Calculated properties

According to r2SCAN meta-GGA, tetragonal KBH₄ has an average on-site force constant of K of 32 N/m, an average on-site force constant of B of 488 N/m and an average on-site force constant of H of 138 N/m. According to HSE06 + spin-orbit coupling, p-type transport in MgZn₂F₆ (space group P3̄1m) has an absolute Seebeck coefficient S(T = 300 K) at doping level N = 1e+18 cm⁻³ of 687 μV K⁻¹, an absolute Seebeck coefficient S(T = 300 K) at doping level N = 1e+19 cm⁻³ of 489 μV K⁻¹, an absolute Seebeck coefficient S(T = 300 K) at doping level N = 1e+20 cm⁻³ of 297 μV K⁻¹ and an absolute Seebeck coefficient S(T = 300 K) at doping level N = 1e+21 cm⁻³ of 146 μV K⁻¹. At the r2SCAN+rVV10 and r2SCAN level, As₂Se₂S (space group C2/m) shows a main Raman peak position of 164 cm⁻¹, a percentage contribution of the strongest mode to the total integrated Raman intensity of 21, a scattering efficiency of the strongest Raman-active phonon of 50000 ×10⁻⁹ per cm per sr, a combined scattering efficiency of all Raman-active modes of 240000 ×10⁻⁹ per cm per sr and an average electronic permittivity ε_el of 13.91. According to HSE06 + spin-orbit coupling, free carriers (electrons) in ordered Ba₀.₅Ca₀.₅Al₂O₄ (space group P3̄1m) has a maximum PF/τ at 300 K of 2.6 ×10¹⁰ W/(m K² s), a maximum PF/τ at 600 K of 7.2 ×10¹⁰ W/(m K² s) and a maximum PF/τ at 900 K of 13 ×10¹⁰ W/(m K² s). According to r2SCAN meta-GGA, BaSc₂Si₃O₁₀ (space group P2₁/m) (evaluated at temperature T = 600 K) has a lattice thermal conductivity along the a axis of 2.5 W/m-K, a b-axis lattice thermal conductivity of 2.3 W/m-K and a phonon thermal conductivity parallel to c of 2.7 W/m-K. According to PBEsol on HSE06 bands + spin-orbit coupling, free carriers (electrons) in 2H-WS₂ (space group P6₃/mmc) has a 300 K charge-carrier drift mobility parallel to the a-axis of 200 cm²/Vs and a 300 K charge-carrier drift mobility parallel to the c-axis of 200 cm²/Vs. According to r2SCAN + spin-orbit coupling, AuAsSe (space group Pca2₁) (remark: The undoped crystal's own electrons and holes change the coefficient by 10 μV/K or more up to 10¹⁹ per cm³ at 600 K and up to 10¹⁹ at 900 K, and the second set's often at heavier doping and lower temperature too. Those values, of which some even have their sign reversed, hang on the gap, and on giving electrons and holes the same relaxation time. r2SCAN usually makes a gap too narrow. HSE06 gives these bands a gap of 0.71 eV) has an intrinsic conductivity per unit relaxation time (σ/τ) at T = 300 K of 0.00054 ×10¹⁸ per Ω m s, an intrinsic conductivity per unit relaxation time (σ/τ) at T = 600 K of 0.11 ×10¹⁸ per Ω m s and an intrinsic conductivity per unit relaxation time (σ/τ) at T = 900 K of 0.83 ×10¹⁸ per Ω m s. According to r2SCAN + spin-orbit coupling, free carriers (electrons) in LaYO₂Te (space group I4mm) has an absolute Seebeck coefficient S(T = 300 K) at doping level N = 1e+18 cm⁻³ of -709 μV K⁻¹, an absolute Seebeck coefficient S(T = 300 K) at doping level N = 1e+19 cm⁻³ of -511 μV K⁻¹, an absolute Seebeck coefficient S(T = 300 K) at doping level N = 1e+20 cm⁻³ of -311 μV K⁻¹ and an absolute Seebeck coefficient S(T = 300 K) at doping level N = 1e+21 cm⁻³ of -106 μV K⁻¹.